Computed values

SrFeIrO6 (P312, No. 149); r2SCAN+U; electron mass (in the ab plane): 3.3 m_e; electron mass (along c): 35 m_e
KInAs2O7 (P-1, No. 2); r²SCAN; electron mass (at 16° from c): 0.44 m_e; electron mass (at 11° from a): 0.46 m_e; electron mass (at 12° from the normal to the ac plane): 0.47 m_e
Sr2LuPaO6 (P21/c); r²SCAN; electron mass (at 9° from the normal to the bc plane): 22 m_e
Ca5MgS6 (C2/m); r²SCAN; electron mass (at 2° from [10−1]): 0.43 m_e; electron mass (across that direction): 0.45 m_e